With r2SCAN on HSE06 geometries, we obtain for a pair made of C on the Si site and an Al-for-Si substitution in zinc-blende CSi (3C polytype, charge 0, spin 1/2, about Cs symmetry, nucleus: C with 4 Si at 1.88 to 1.89 Å, 2.98 Å from the atom with the most spin, mean of 2 alike) a spin-up minus spin-down electron count in the atom's Voronoi cell of 0.052 electrons.

With DFT (r2SCAN), we obtain for cation–anion codoped Pca2₁ HfO2 (V on 12.5% of cation sites, N on 6.25% of anion sites) (stress-free, one quasi-random Hf28V4O60N4 cell) (remark: not checked against measurements) an average high-frequency dielectric constant ε∞ of 5.06.